SnGeSb2Te5 (space group Cm), As substituting for Te (site 2 of 5), 1 in 20 by DFT (r2SCAN) -> calculated gap between filled and empty levels 0.000 eV
hexagonal B2Hf, (11-20)-oriented surface, 4.7 Å film by DFT (PBEsol) -> density of states within about 0.2 eV of the Fermi level 0.378 states/eV per atom
willemite-II Si3N4 (space group I-43d), Al substituting for Si, 1 in 12 by DFT (PBEsol) -> lattice constant a 6.490 Å, mean distance from the doped site to its 4 nearest neighbours 1.860 Å, change in volume per atom 1.520 %
monoclinic Mn3PdTe4 (space group No. 12) by DFT (PBE) -> density of states within about 0.4 eV of the Fermi level 0.504 states/eV per atom, spin polarisation near the Fermi level 12.42 %, largest spin moment on one atom 3.874 μB